monoclinic TaNbSiTe$_4$ (P2$_1$/c) | Boltzmann equation in r2SCAN+rVV10 | share of the lattice thermal conductivity that is tunnelling between modes at 300 K by the Boltzmann equation in r2SCAN: 1.00 % | ratio of the lattice thermal conductivity in r2SCAN with dispersion forces at 300 K in the best direction to that in the worst: 12.4 | lattice thermal conductivity in its worst direction at 300 K by the Boltzmann equation in r2SCAN: 1.49 W/(m K) | mean width of the phonons, as a share of their frequency, in r2SCAN with dispersion forces at 300 K: 0.7 % | mean lattice thermal conductivity at 300 K by the Boltzmann equation in r2SCAN: 12.57 W/(m K)
orthorhombic LaRh$_3$O$_6$ (Pnma) | Boltzmann equation in r2SCAN | share of the lattice thermal conductivity that is tunnelling between modes at 300 K by the Boltzmann equation in r2SCAN: 6.12 % | mean width of the phonons, as a share of their frequency, in r2SCAN at 300 K: 0.7 %
monoclinic Cs$_3$KRe$_2$N$_6$ (C2/m) | Boltzmann equation in r2SCAN | share of the lattice thermal conductivity that is tunnelling between modes at 300 K by the Boltzmann equation in r2SCAN: 14.35 % | ratio of the best direction's lattice thermal conductivity to the worst's at 300 K by the Boltzmann equation in r2SCAN: 3.05 | lattice thermal conductivity in its worst direction at 300 K by the Boltzmann equation in r2SCAN: 0.64 W/(m K) | mean width of the phonons, as a share of their frequency, at 300 K by the Boltzmann equation in r2SCAN: 3.27 % | mean lattice thermal conductivity in r2SCAN at 300 K: 1.11 W/(m K)
tetragonal ZnIn$_2$SnP$_4$ (I-42m) | Boltzmann equation in r2SCAN | share of the lattice thermal conductivity that is tunnelling between modes at 300 K by the Boltzmann equation in r2SCAN: 0.18 % | ratio of the best direction's lattice thermal conductivity to the worst's at 300 K by the Boltzmann equation in r2SCAN: 1.01 | lattice thermal conductivity in its worst direction at 300 K by the Boltzmann equation in r2SCAN: 38.14 W/(m K) | mean width of the phonons, as a share of their frequency, at 300 K by the Boltzmann equation in r2SCAN: 0.33 % | mean lattice thermal conductivity in r2SCAN at 300 K: 38.31 W/(m K)
cubic Ca$_6$Sn$_2$NF (Fm-3m) | Boltzmann equation in r2SCAN | share of the lattice thermal conductivity that is tunnelling between modes at 300 K by the Boltzmann equation in r2SCAN: 8.42 % | ratio of the best direction's lattice thermal conductivity to the worst's at 300 K by the Boltzmann equation in r2SCAN: 1.00 | lattice thermal conductivity in its worst direction at 300 K by the Boltzmann equation in r2SCAN: 3.48 W/(m K) | mean width of the phonons, as a share of their frequency, at 300 K by the Boltzmann equation in r2SCAN: 2.41 % | mean lattice thermal conductivity at 300 K by the Boltzmann equation in r2SCAN: 3.48 W/(m K)
stannite Cu$_2$HgSiTe$_4$ (I-42m) | Boltzmann equation in r2SCAN+rVV10 | share of the lattice thermal conductivity that is tunnelling between modes at 300 K by the Boltzmann equation in r2SCAN: 3.21 % | ratio of the best direction's lattice thermal conductivity to the worst's at 300 K by the Boltzmann equation in r2SCAN: 1.27 | lattice thermal conductivity in its worst direction at 300 K by the Boltzmann equation in r2SCAN: 2.21 W/(m K) | mean width of the phonons, as a share of their frequency, at 300 K by the Boltzmann equation in r2SCAN: 2.16 % | mean lattice thermal conductivity at 300 K by the Boltzmann equation in r2SCAN: 2.61 W/(m K)
orthorhombic Cd$_4$TeSe$_3$ (Pmm2) | Boltzmann equation in r2SCAN+rVV10 | share of the lattice thermal conductivity that is tunnelling between modes at 300 K by the Boltzmann equation in r2SCAN: 3.00 % | ratio of the best direction's lattice thermal conductivity to the worst's at 300 K by the Boltzmann equation in r2SCAN: 1.12 | lattice thermal conductivity in its worst direction at 300 K by the Boltzmann equation in r2SCAN: 3.48 W/(m K) | mean width of the phonons, as a share of their frequency, at 300 K by the Boltzmann equation in r2SCAN: 3.00 % | mean lattice thermal conductivity at 300 K by the Boltzmann equation in r2SCAN: 3.76 W/(m K)
triclinic Bi$_3$InTa$_4$O$_{16}$ (P1) | Boltzmann equation in r2SCAN | share of the lattice thermal conductivity that is tunnelling between modes at 300 K by the Boltzmann equation in r2SCAN: 37.63 % | ratio of the lattice thermal conductivity in r2SCAN at 300 K in the best direction to that in the worst: 1.2 | lattice thermal conductivity in r2SCAN at 300 K in the worst direction: 1.56 W/(m K) | mean width of the phonons, as a share of their frequency, in r2SCAN at 300 K: 3.9 % | mean lattice thermal conductivity at 300 K by the Boltzmann equation in r2SCAN: 1.75 W/(m K)
TiNbO4(OH) (Pnma) | Boltzmann equation in r2SCAN+rVV10 | share of the lattice thermal conductivity that is tunnelling between modes at 300 K by the Boltzmann equation in r2SCAN: 12.45 % | mean width of the phonons, as a share of their frequency, at 300 K by the Boltzmann equation in r2SCAN: 3.31 % | mean lattice thermal conductivity in r2SCAN with dispersion forces at 300 K: 3.75 W/(m K)
trigonal Ca$_6$CBi$_2$ (P-3m1) | Boltzmann equation in r2SCAN | share of the lattice thermal conductivity that is tunnelling between modes at 300 K by the Boltzmann equation in r2SCAN: 9.76 % | mean width of the phonons, as a share of their frequency, at 300 K by the Boltzmann equation in r2SCAN: 2.52 %
orthorhombic Ti$_3$GeO$_8$ (C222) | Boltzmann equation in r2SCAN | share of the lattice thermal conductivity that is tunnelling between modes at 300 K by the Boltzmann equation in r2SCAN: 6.88 % | ratio of the best direction's lattice thermal conductivity to the worst's at 300 K by the Boltzmann equation in r2SCAN: 1.45 | lattice thermal conductivity in its worst direction at 300 K by the Boltzmann equation in r2SCAN: 8.87 W/(m K) | mean width of the phonons, as a share of their frequency, at 300 K by the Boltzmann equation in r2SCAN: 2.56 % | mean lattice thermal conductivity in r2SCAN at 300 K: 11.5 W/(m K)
monoclinic LuCuZnAs$_2$ (P2/m) | Boltzmann equation in r2SCAN | share of the lattice thermal conductivity that is tunnelling between modes at 300 K by the Boltzmann equation in r2SCAN: 6.79 % | mean width of the phonons, as a share of their frequency, at 300 K by the Boltzmann equation in r2SCAN: 4.14 %
rhombohedral Ba$_2$Hf$_7$O$_{16}$ (R-3) | Boltzmann equation in r2SCAN | share of the lattice thermal conductivity that is tunnelling between modes at 300 K by the Boltzmann equation in r2SCAN: 13.99 % | ratio of the best direction's lattice thermal conductivity to the worst's at 300 K by the Boltzmann equation in r2SCAN: 1.56 | lattice thermal conductivity in its worst direction at 300 K by the Boltzmann equation in r2SCAN: 3.93 W/(m K) | mean width of the phonons, as a share of their frequency, in r2SCAN at 300 K: 2.7 % | mean lattice thermal conductivity in r2SCAN at 300 K: 4.67 W/(m K)
monoclinic TlCuSe$_4$ (P2$_1$/c) | Boltzmann equation in r2SCAN+rVV10 | share of the lattice thermal conductivity that is tunnelling between modes at 300 K by the Boltzmann equation in r2SCAN: 31.00 % | ratio of the best direction's lattice thermal conductivity to the worst's at 300 K by the Boltzmann equation in r2SCAN: 2.18 | lattice thermal conductivity in its worst direction at 300 K by the Boltzmann equation in r2SCAN: 0.25 W/(m K) | mean width of the phonons, as a share of their frequency, at 300 K by the Boltzmann equation in r2SCAN: 5.00 % | mean lattice thermal conductivity in r2SCAN with dispersion forces at 300 K: 0.36 W/(m K)
orthorhombic ZnCoS$_2$ (Pmc2$_1$) | Boltzmann equation in r2SCAN+rVV10 | share of the lattice thermal conductivity that is tunnelling between modes at 300 K by the Boltzmann equation in r2SCAN: 0.34 % | mean width of the phonons, as a share of their frequency, at 300 K by the Boltzmann equation in r2SCAN: 1.25 %
trigonal Cs$_4$BaSr$_3$Sb$_3$AsO$_{12}$ (P3) | Boltzmann equation in r2SCAN | share of the lattice thermal conductivity that is tunnelling between modes at 300 K by the Boltzmann equation in r2SCAN: 19.03 % | ratio of the best direction's lattice thermal conductivity to the worst's at 300 K by the Boltzmann equation in r2SCAN: 2.69 | lattice thermal conductivity in its worst direction at 300 K by the Boltzmann equation in r2SCAN: 0.50 W/(m K) | mean width of the phonons, as a share of their frequency, at 300 K by the Boltzmann equation in r2SCAN: 3.90 % | mean lattice thermal conductivity in r2SCAN at 300 K: 1.07 W/(m K)
orthorhombic Al$_4$Si$_3$O$_{12}$ (Pmma) | Boltzmann equation in r2SCAN | share of the lattice thermal conductivity that is tunnelling between modes at 300 K by the Boltzmann equation in r2SCAN: 4.39 % | ratio of the best direction's lattice thermal conductivity to the worst's at 300 K by the Boltzmann equation in r2SCAN: 1.91 | lattice thermal conductivity in r2SCAN at 300 K in the worst direction: 15.8 W/(m K) | mean width of the phonons, as a share of their frequency, at 300 K by the Boltzmann equation in r2SCAN: 0.80 % | mean lattice thermal conductivity at 300 K by the Boltzmann equation in r2SCAN: 20.80 W/(m K)
monoclinic LaSbSiO$_6$ (P2$_1$/c) | Boltzmann equation in r2SCAN | share of the lattice thermal conductivity that is tunnelling between modes at 300 K by the Boltzmann equation in r2SCAN: 9.44 % | ratio of the best direction's lattice thermal conductivity to the worst's at 300 K by the Boltzmann equation in r2SCAN: 2.19 | lattice thermal conductivity in r2SCAN at 300 K in the worst direction: 2.30 W/(m K) | mean width of the phonons, as a share of their frequency, at 300 K by the Boltzmann equation in r2SCAN: 1.41 % | mean lattice thermal conductivity at 300 K by the Boltzmann equation in r2SCAN: 3.48 W/(m K)
monoclinic Ba$_7$Cd$_2$Zn$_4$Hf$_4$O$_{21}$ (Cm) | Boltzmann equation in r2SCAN | share of the lattice thermal conductivity that is tunnelling between modes at 300 K by the Boltzmann equation in r2SCAN: 24.72 % | ratio of the best direction's lattice thermal conductivity to the worst's at 300 K by the Boltzmann equation in r2SCAN: 1.08 | lattice thermal conductivity in its worst direction at 300 K by the Boltzmann equation in r2SCAN: 1.48 W/(m K) | mean width of the phonons, as a share of their frequency, in r2SCAN at 300 K: 3.2 % | mean lattice thermal conductivity at 300 K by the Boltzmann equation in r2SCAN: 1.53 W/(m K)
MgCd4Se5 (I-4) | Boltzmann equation in r2SCAN+rVV10 | share of the lattice thermal conductivity that is tunnelling between modes at 300 K by the Boltzmann equation in r2SCAN: 2.55 % | ratio of the best direction's lattice thermal conductivity to the worst's at 300 K by the Boltzmann equation in r2SCAN: 1.19 | lattice thermal conductivity in its worst direction at 300 K by the Boltzmann equation in r2SCAN: 3.78 W/(m K) | mean width of the phonons, as a share of their frequency, at 300 K by the Boltzmann equation in r2SCAN: 2.10 % | mean lattice thermal conductivity in r2SCAN with dispersion forces at 300 K: 4.26 W/(m K)
orthorhombic BaPdS$_2$ (Cmcm) | Boltzmann equation in r2SCAN+rVV10 | share of the lattice thermal conductivity that is tunnelling between modes at 300 K by the Boltzmann equation in r2SCAN: 4.88 % | ratio of the best direction's lattice thermal conductivity to the worst's at 300 K by the Boltzmann equation in r2SCAN: 1.54 | lattice thermal conductivity in its worst direction at 300 K by the Boltzmann equation in r2SCAN: 1.89 W/(m K) | mean width of the phonons, as a share of their frequency, at 300 K by the Boltzmann equation in r2SCAN: 2.30 % | mean lattice thermal conductivity at 300 K by the Boltzmann equation in r2SCAN: 2.23 W/(m K)
chalcopyrite ZnGeAs$_2$ (I-42d) | Boltzmann equation in r2SCAN | share of the lattice thermal conductivity that is tunnelling between modes at 300 K by the Boltzmann equation in r2SCAN: 1.23 % | ratio of the best direction's lattice thermal conductivity to the worst's at 300 K by the Boltzmann equation in r2SCAN: 1.04 | lattice thermal conductivity in its worst direction at 300 K by the Boltzmann equation in r2SCAN: 19.28 W/(m K) | mean width of the phonons, as a share of their frequency, at 300 K by the Boltzmann equation in r2SCAN: 0.69 % | mean lattice thermal conductivity in r2SCAN at 300 K: 19.5 W/(m K) [measured: thermal conductivity = 11 W/(m K) (300 K)]
tetragonal Ru$_2$TiSn (I4/mmm) | Boltzmann equation in r2SCAN+rVV10 | share of the lattice thermal conductivity that is tunnelling between modes at 300 K by the Boltzmann equation in r2SCAN: 1.78 % | ratio of the best direction's lattice thermal conductivity to the worst's at 300 K by the Boltzmann equation in r2SCAN: 1.10 | lattice thermal conductivity in its worst direction at 300 K by the Boltzmann equation in r2SCAN: 16.61 W/(m K) | mean width of the phonons, as a share of their frequency, at 300 K by the Boltzmann equation in r2SCAN: 0.29 % | mean lattice thermal conductivity in r2SCAN with dispersion forces at 300 K: 17.7 W/(m K)
scheelite-type YAsO$_4$ | Boltzmann equation in r2SCAN | share of the lattice thermal conductivity that is tunnelling between modes at 300 K by the Boltzmann equation in r2SCAN: 2.59 % | ratio of the best direction's lattice thermal conductivity to the worst's at 300 K by the Boltzmann equation in r2SCAN: 1.47 | lattice thermal conductivity in its worst direction at 300 K by the Boltzmann equation in r2SCAN: 8.86 W/(m K) | mean width of the phonons, as a share of their frequency, at 300 K by the Boltzmann equation in r2SCAN: 1.06 % | mean lattice thermal conductivity at 300 K by the Boltzmann equation in r2SCAN: 11.65 W/(m K)